A 2D sheet of ordered W0.25Mo0.75O3 (Cm, monoclinic) (1 ML) was studied in DFT-LDA, where its electron effective mass equals 0.42 m0.
ZnSiO3 (C2/m) was studied in PBEsol+D3(BJ), where its electron effective mass equals 0.33 m0.
Cs2FI (P4/mbm) was studied in r2SCAN meta-GGA, where its electron effective mass equals 0.39 m0.
A 2D sheet of ordered Cd0.5Hg0.5Br2 (C2/m, monoclinic) (1 ML) was studied in PBEsol+D3(BJ), where its electron effective mass equals 0.49 m0.
K4CdAsP (R3m, rhombohedral) was studied in DFT-LDA, where its electron effective mass equals 0.23 m0.
KH2OCl3 (Pc, monoclinic) was studied in DFT (PBEsol) (remark: doubtful), where its electron effective mass equals 2.30 m0.
Within DFT-LDA, orthorhombic GeS (Pnma) is found to have an electron effective mass of 0.26 m0.
Within PBE+D3(BJ), ZnI2O6 (P3, trigonal) is found to have an electron effective mass of 0.81 m0.
A 2D sheet of Sn2GeSe6 (C2/m, monoclinic) (1 ML) was studied in r2SCAN+D3(BJ), where its electron effective mass equals 0.33 m0.
Al2Ga4Se3S3 (Cm, monoclinic) was studied in PBE+D3(BJ) (remark: doubtful), where its electron effective mass equals 0.42 m0.
Sn3SSe5 (R3) was studied in DFT-LDA, where its electron effective mass equals 0.27 m0.
Within r2SCAN meta-GGA, rhombohedral perovskite GaLaO3 is found to have an electron effective mass of 0.48 m0.
YLuNb2O8 (P1, triclinic) was studied in DFT (PBE), where its electron effective mass equals 2.06 m0.
ordered NaAl0.5In0.5Si2O6 (C2, monoclinic) was studied in DFT (PBE), where its electron effective mass equals 0.44 m0.
alpha-molybdic oxide (Pnma, orthorhombic) was studied in GLLB-SC, where its electron effective mass equals 1.09 m0.
Within DFT (PBEsol), GaAlO3 (R32, rhombohedral) is found to have an electron effective mass of 0.31 m0.
Within DFT (PBEsol), ordered Tl3Ta0.5Nb0.5Se4 (P-43m, cubic) is found to have an electron effective mass of 1.70 m0.
Within DFT-LDA, Sr3ZrHf2O9 (Cmmm) is found to have an electron effective mass of 0.46 m0.
HgZn7Se7S (Pm) was studied in DFT (PBE), where its electron effective mass equals 0.08 m0.
ordered InSe0.5S0.5 (Pm, monoclinic) was studied in PBE+D3(BJ), where its electron effective mass equals 0.10 m0.
RuSeTe (Pmn2_1, orthorhombic) was studied in rSCAN, where its electron effective mass equals 0.78 m0.
Within r2SCAN+rVV10, a sheet of ZrPI (P3m1) (2 layers) is found to have an electron effective mass of 0.59 m0.
Within DFT (PBE), Sc3AlIn2N6 (C2/m) (remark: doubtful) is found to have an electron effective mass of 0.29 m0.
Within DFT (PBE), ordered HfSn0.25Ge0.25Si0.5O4 (P-4m2, tetragonal) is found to have an electron effective mass of 0.69 m0.
ordered Zn0.4Cd0.6S0.8Te0.2 (I-4m2, tetragonal) was studied in AM05 (remark: doubtful: the gap is so narrow that the bands may be inverted), where its electron effective mass equals 0.10 m0.
ordered K2.5Na0.5Sb (P3m1, trigonal) was studied in DFT (PBEsol), where its electron effective mass equals 0.10 m0.
Within PBE+D3(BJ), a 2D sheet of ordered In0.75Ga0.25Se (Pm, monoclinic) (N = 2 layers) is found to have an electron effective mass of 0.15 m0.
Within r2SCAN+D3(BJ), a 2D sheet of lead(IV) fluoride (PbF4) (I4/mmm, tetragonal) (N = 3 layers) is found to have an electron effective mass of 0.76 m0.
Within WC, ordered Sr0.5Ca0.5ZrNb2O8 (C2, monoclinic) is found to have an electron effective mass of 1.19 m0.
A 2D sheet of Zr2SnPtS8 (C2/m, monoclinic) (1 ML) was studied in r2SCAN+D3(BJ), where its electron effective mass equals 0.41 m0.
Within DFT (PBEsol), ordered Sr0.5Ca0.5H2 (Pmc2_1, orthorhombic) is found to have an electron effective mass of 0.66 m0.
Within PBEsol+D3(BJ), MgCdCaO3 (C2/m, monoclinic) is found to have an electron effective mass of 0.32 m0.